When the (100) surface of In$_3$AsTe$_3$ in No. 8 is calculated with r2SCAN+rVV10, the γ$_{surf}$ is 0.5 J/m².

When the (111) surface of KVCl$_6$ in No. 15 is calculated with r2SCAN+rVV10, the γ$_{surf}$ is 0.2 J/m².